[r2SCAN shifted to the HSE06 gap] F8NbRa2 in Cm: 589 nm refractive index for polarization 53° off the c-axis = 1.60, RI at 589 nm (along b) = 1.61, refractive index for 589 nm light polarised at an angle of 18° to the a-axis = 1.61
[r2SCAN+rVV10 shifted to the HSE06 gap] F12IrSbXe in Cc: refractive index (589 nm, nearly ⊥ bc plane) = 1.60, 589 nm refractive index for polarization 7° off the c-axis = 1.68, RI at 589 nm (along b) = 1.77
[r2SCAN shifted to the HSE06 gap] F4IrO2Rb2 in C2/m: index of refraction at 47° to the b-axis for a wavelength of 589 nm = 1.52, index of refraction at 46° to the b-axis for a wavelength of 589 nm = 1.82, refractive index for 589 nm light polarised at an angle of 35° to the a-axis = 2.49
[r2SCAN+rVV10 shifted to the HSE06 gap] AgPdCl3 in C2/m: 589 nm refractive index for polarization 34° off the c-axis = 2.02, refractive index for 589 nm light polarised at an angle of 41° to the a-axis = 2.64, RI at 589 nm (along b) = 2.86
[r2SCAN+U shifted to the HSE06 gap] Ba2DyWO6 in C2/m: refractive index for 589 nm light polarised at an angle of 9° to the a-axis = 2.24, RI at 589 nm (along b) = 2.32, n(589 nm) nearly ⊥ ab = 2.32
[r2SCAN+rVV10 shifted to the HSE06 gap] C6H18N4O4 in P21/c: RI at 589 nm (along b) = 1.53, nc(589 nm) = 1.59, refractive index n at 589 nm for polarisation normal to (100) = 1.61
[r2SCAN shifted to the HSE06 gap] RhVO4 in Cmcm: refractive index for 589 nm light polarised parallel to the a-axis = 2.57, RI at 589 nm (along b) = 2.76, nc(589 nm) = 2.62
[r2SCAN+rVV10 shifted to the HSE06 gap] AgCl4ITl2 in P2/m: refractive index for 589 nm light polarised at an angle of 45° to the a-axis = 2.08, RI at 589 nm (along b) = 2.11, 589 nm refractive index for polarization 24° off the c-axis = 3.00
[r2SCAN shifted to the HSE06 gap] AgBaF6 in P-1: index of refraction at 44° to the b-axis for a wavelength of 589 nm = 1.98, refractive index for 589 nm light polarised at an angle of 16° to the a-axis = 2.03, index of refraction at 47° to the b-axis for a wavelength of 589 nm = 2.32
[r2SCAN shifted to the HSE06 gap] B2O6Rb2Th in R-3m: ordinary-ray index of refraction at a wavelength of 589 nm = 1.73, nc(589 nm) = 1.66
[r2SCAN+rVV10 shifted to the HSE06 gap] TlPuSn2Br8 in P2/m: 589 nm refractive index for polarization 40° off the c-axis = 2.09, RI at 589 nm (along b) = 2.10, refractive index for 589 nm light polarised at an angle of 40° to the a-axis = 2.14
[r2SCAN shifted to the HSE06 gap] AgF8GeLi2 in Cmmm: refractive index for 589 nm light polarised parallel to the a-axis = 1.95, RI at 589 nm (along b) = 1.47, nc(589 nm) = 1.52
[r2SCAN+rVV10 shifted to the HSE06 gap] C14H13O5P in P-1: 589 nm refractive index for polarization 27° off the c-axis = 1.61, refractive index for 589 nm light polarised at an angle of 25° to the a-axis = 1.83, index of refraction at 43° to the b-axis for a wavelength of 589 nm = 1.99
[r2SCAN+rVV10 shifted to the HSE06 gap] C13H10N4 in Cc: refractive index for 589 nm light polarised at an angle of 24° to the a-axis = 1.61, RI at 589 nm (along b) = 1.94, 589 nm refractive index for polarization 24° off the c-axis = 6.45
[r2SCAN+U+rVV10 shifted to the HSE06 gap] Cl6CsPuV in P312: ordinary-ray index of refraction at a wavelength of 589 nm = 1.64, nc(589 nm) = 1.61
[r2SCAN+rVV10 shifted to the HSE06 gap] C28H22Cl4O4 in P-1: 589 nm refractive index for polarization 17° off the c-axis = 2.32, refractive index for 589 nm light polarised at an angle of 29° to the a-axis = 1.03, n(589 nm, E nearly ⊥ ac) = 2.01
[r2SCAN shifted to the HSE06 gap] AgBiO6Sr3 in R-3c: ordinary-ray index of refraction at a wavelength of 589 nm = 2.04, nc(589 nm) = 2.07
[r2SCAN+rVV10 shifted to the HSE06 gap] SnTe3Tl4 in I4/mcm: ordinary-ray index of refraction at a wavelength of 589 nm = 5.86, nc(589 nm) = 5.40
[r2SCAN+rVV10 shifted to the HSE06 gap] ordered Rb0.5Li0.5AgTe in C2/m: refractive index for 589 nm light polarised at an angle of 34° to the a-axis = 2.84, RI at 589 nm (along b) = 2.90, 589 nm refractive index for polarization 11° off the c-axis = 3.40
[r2SCAN shifted to the HSE06 gap] AgH2PS4 in P1: 589 nm refractive index for polarization 8° off the c-axis = 2.17, n(589 nm, E nearly ⊥ ac) = 2.18, refractive index for 589 nm light polarised at an angle of 32° to the a-axis = 2.29
[r2SCAN+rVV10 shifted to the HSE06 gap] GeInLaSe4 in P21: RI at 589 nm (along b) = 3.12, refractive index for 589 nm light polarised at an angle of 38° to the a-axis = 3.20, 589 nm refractive index for polarization 20° off the c-axis = 3.66
[r2SCAN+U+rVV10 shifted to the HSE06 gap] Cl8Co2CsIn in R-3: ordinary-ray index of refraction at a wavelength of 589 nm = 1.83, nc(589 nm) = 1.85
[r2SCAN shifted to the HSE06 gap] HgMg2S3 in Fdd2: refractive index for 589 nm light polarised parallel to the a-axis = 2.35, RI at 589 nm (along b) = 2.33, nc(589 nm) = 2.32
[r2SCAN+rVV10 shifted to the HSE06 gap] Cl2F2Ta in Immm: refractive index for 589 nm light polarised parallel to the a-axis = 2.38, RI at 589 nm (along b) = 1.79, nc(589 nm) = 1.91